Simulation summary

ordered Ga0.75Al0.25Sb0.75As0.25 (Pm, No. 6) by DFT (PBEsol) -> formation enthalpy -0.15 eV atom⁻¹